Simulation summary

Compound & Symmetry & System & observed & Method & Remark & Result \\
\hline
Zr3Sn & - & (001)-cut slab, about 10 Å thick & - & LDA (VWN) & - & electronic density of states near the Fermi level (within about 0.2 eV) 1.268 states/eV per atom \\
rutile vanadium(IV) oxide(110) surface & P42/mnm, tetragonal & 6.4 Å film & VO2 (P21/c): work function = 4.81 eV & r²SCAN & - & work function φ 5.56 eV \\
barium tungsten oxide & P21/m, monoclinic & - & - & HSE & - & cell volume per atom 15.2 Å3/atom \\
C2S(001) surface & C2/c, monoclinic & 8.9 Å film & - & HSE & - & computed Eg 5.44 eV \\
Rb2PdBr2ClI & Amm2, orthorhombic & - & - & LAK & - & Rb2PdCl3I–Rb2PdBr3I mixing energy (Amm2 endmembers as reference) 1.699 meV/atom \\
FeNi2 & - & (001)-cut slab, about 9 Å thick, with Co for the outermost Fe & - & GGA-PBEsol & - & avg. NN distance rNN 2.412 Å; geometric thickness (center to center of the outermost atoms) 6.876 Å; minimum distance d_min from a substitution site to any atom in the rest of the slab 2.405 Å \\
V4Cu3Ni & Fmm2, orthorhombic & - & - & N12 & doubtful: it includes the strain energy of another functional's geometry & VNi–VCu mixing energy (Pmma endmembers as reference) 8.731 meV/atom \\
YAuSi(11-20) surface & P63mc, hexagonal & 10.6 Å film & - & HISS+SOC & doubtful: it includes the strain energy of another functional's geometry & E_surf 1.58 J/m² \\
V9W(010) surface & P21/m, monoclinic & 8.4 Å film & - & SOGGA & - & computed Eg 0.00 eV \\
mercury pyroantimonate & Fd-3m, cubic & neutral O vacancy (2-fold site), 44-atom cell, from the pure elements & - & LDA & doubtful: it includes the strain energy of another functional's geometry & energy of formation 3.54 eV \\
MnP-type nickel monosilicide(001) surface & Pnma, orthorhombic & 5.5 Å film & - & GGA-PBEsol & - & electronic density of states near the Fermi level (within about 0.2 eV) 0.578 states/eV per atom \\
caesium auride oxide & P63/mmc, hexagonal & - & - & r²SCAN & - & C44 0.50 GPa; Poisson's ratio νH in the Hill approximation 0.364 \\
Zn3S2Te(11-20) surface & P3m1, trigonal & 4.0 Å film & - & GGA-PBEsol & - & E_surf 0.27 J/m² \\
ZrSnS2Te2 & - & P incorporated on the S sublattice (next to 2 Sn and 1 Zr) in a sheet, 1 in 12 & - & SOGGA & doubtful & work function φ 5.33 eV \\
rock-salt tin(II) selenide & - & - & a = 6.02 Å (halite, 298 K); SnSe (orthorhombic, Pnma): density = 6.18 g/cm³ & GGA-PBEsol & - & cell length a 5.945 Å; crystal density 6.248 g/cm^3; avg. NN distance rNN 2.973 Å; smallest interatomic separation 2.973 Å \\
RuRh4 & I4/m, tetragonal & - & - & HSE & doubtful: it includes the strain energy of another functional's geometry & formation enthalpy 0.03 eV/atom \\
normal spinel magnesium aluminum oxide & - & Cu incorporated on the Mg sublattice, 25% Cu & - & PBEsol+DMFT & - & maximum long-time d-shell magnetic moment in the paramagnetic phase 0.944 Bohr magnetons; largest instantaneous d-electron local moment 0.974 Bohr magnetons \\
La6Ir2CoAu & R3, rhombohedral & Ag incorporated on the Ir sublattice (next to 1 Au and 6 La), 1 in 6 & - & MGGAC & - & electronic density of states near the Fermi level (within about 0.4 eV) 0.880 states/eV per atom \\
AlB2-type CrB2 & P6/mmm & P substituting for B, 6.25% P & - & HSE & - & electronic density of states near the Fermi level (within about 0.4 eV) 0.181 states/eV per atom; electron spin polarization in an energy window around EF 26.34 %; total spin moment per cell 19.81 Bohr magnetons; maximum local spin moment 2.568 Bohr magnetons \\
Hf4RhAu & P4/mmm & Y substituting for Hf (13-fold site), 1 in 16 & - & optPBE-vdW & - & electronic density of states near the Fermi level (within about 0.4 eV) 0.704 states/eV per atom \\
Rb2HgGeSe4 & I-42m & - & - & PET-OMat-S (machine-learned potential) & - & cell volume per atom 31.7 Å3/atom \\
Cs3Ca3SeI8 & Cm & far pair & - & r2SCANh & - & computed largest gap near EF 2.679 eV; computed ε(lowest unoccupied) − ε(highest occupied) 1.604 eV; total spin moment per cell 2 Bohr magnetons; maximum local spin moment 0.734 Bohr magnetons \\
LuLi5 & C2/m, monoclinic & - & - & HSE & - & formation enthalpy 0.10 eV/atom \\
orthorhombic strontium zirconium oxide & Pnma, orthorhombic & In incorporated on the Sr sublattice, 1 in 8 & - & GGA-PBEsol & - & total spin moment per cell 1 Bohr magnetons; maximum local spin moment 0.215 Bohr magnetons \\
Zr6RuTeSe & P-6, hexagonal & - & - & HSE & - & longitudinal wave speed cL in a polycrystal 5.310 km s⁻¹; transverse sound velocity vt of the polycrystalline aggregate 2.946 km s⁻¹; θD^el 356.9 K \\
ordered Mg0.5Hg0.5Te & Pmn21, orthorhombic & - & - & r2SCAN+rVV10+SOC & doubtful: it includes the strain energy of another functional's geometry & formation enthalpy -0.59 eV/atom \\
SrMg5 & P6/mmm, hexagonal & Ba incorporated on the Sr sublattice, 1 in 12 & - & r2SCAN+SOC & - & electronic density of states near the Fermi level (within about 0.4 eV) 0.558 states/eV per atom \\
AgAu3In8 & P422 & - & - & PET-OMat-S (machine-learned potential) & - & cell volume per atom 23.4 Å3/atom \\
FeAs4 & C2/m, monoclinic & - & - & r2SCAN+rVV10 & doubtful: it includes the strain energy of another functional's geometry & formation enthalpy -0.09 eV/atom \\
FrK2F3 & P-3m1, trigonal & Cs incorporated on the Fr sublattice, 1 in 9 & - & HSE & - & computed largest gap near EF 7.131 eV; computed ε(lowest unoccupied) − ε(highest occupied) 7.131 eV \\
In4GaAlP6 & P3m1 & neutral P vacancy (site 2 of 6), 48-atom cell, from the pure elements & - & PET-OMat-S (machine-learned potential) & - & energy of formation 1.98 eV \\
Ag5Al3(100) surface & C2/m, monoclinic & 4.6 Å film & - & HSE & - & computed Eg 0.00 eV \\